First-principles data

harmonic transition-state theory on rev-vdW-DF2 gives the reaction RuCp2* → Ru(Cp)* + (Cp)* on Ru(0001) precovered with 10.1 O per nm² (1.59 nm² cell) (remark: this method missed its lab check on clean surfaces' barriers; includes a transfer of charge that depends on the cell, and is probably overstated; DFT didn't follow the whole path; may be too fast, as any rise to the separated fragments isn't counted) a log₁₀ of the forward rate constant k<sub>f</sub> (s⁻¹) at 200 °C of -8.2, a log₁₀ of the forward rate constant k<sub>f</sub> (s⁻¹) at 300 °C of -4.5 and a log₁₀ of the forward rate constant k<sub>f</sub> (s⁻¹) at 400 °C of -1.9.
harmonic transition-state theory on r2SCAN+rVV10//rev-vdW-DF2 predicts that CHCCHCCH* → CHCCH* + CHC* on Mo(110) (remark: the same calculation in rev-vdW-DF2 missed its lab check on barriers; the barrier may be too low, as DFT didn't follow the whole path) has a log₁₀ of the forward rate constant k<sub>f</sub> (s⁻¹) at 200 °C of 2.7, a log₁₀ of the forward rate constant k<sub>f</sub> (s⁻¹) at 300 °C of 4.5, a log₁₀ of the forward rate constant k<sub>f</sub> (s⁻¹) at 400 °C of 5.8 and a log10(k<sub>rev</sub>/s⁻¹) at 300 °C, per site at unit coverages of 0.0.
harmonic transition-state theory on RPBE//rev-vdW-DF2 gives CH<sub>3</sub>CC(O)CCHCHC* → CH<sub>2</sub>CC(O)CCHCHC* + H* on Ir(111) a log₁₀ of the forward rate constant k<sub>f</sub> (s⁻¹) at 200 °C of 10.8, a log₁₀ of the forward rate constant k<sub>f</sub> (s⁻¹) at 300 °C of 11.3, a log₁₀ of the forward rate constant k<sub>f</sub> (s⁻¹) at 400 °C of 11.6 and a log10(k<sub>rev</sub>/s⁻¹) at 300 °C, per site at unit coverages of 7.7.